DFT results

| formula | space group | case | method | remark | result |
|---|---|---|---|---|---|
| Ba3OS2 | P-3m1 | +1.6% uniaxial deformation along [1-100] | DFT (PBEsol) | - | energy relative to the unstrained cell 0.969 meV/atom; uniaxial stress, positive in tension 0.693 GPa |
| BaCuF4 | P4/mbm | - | DFT (PBEsol) | without LO-TO splitting | top optical phonon 482 cm⁻¹ |
| Sc2Ru2Al | Immm | (001) biaxial strain, ε = +0.8% | PET-OMat-S (machine-learned potential) | without LO-TO splitting | top optical phonon 362 cm⁻¹ |
| Hg7S2Se3Te2 | R3m | - | PET-OMAD-S (machine-learned potential) | - | shear modulus (Hill average) 12.39 GPa; Young's modulus (Hill average) 34.20 GPa; elastic constant C11 67.60 GPa; elastic constant C12 37.58 GPa; elastic constant C13 35.22 GPa; elastic constant C33 77.73 GPa |